Formula	Method	Remark	Activation energy relative to the separately adsorbed reactants [eV]
surface reaction Ta(CH3)F4* + H* → TaF4* + CH4* on the Al-terminated Al3Ta(110) surface	optB88-vdW//rev-vdW-DF2	the same calculation in rev-vdW-DF2 missed its lab check; a lower minimum lies just before the saddle	0.54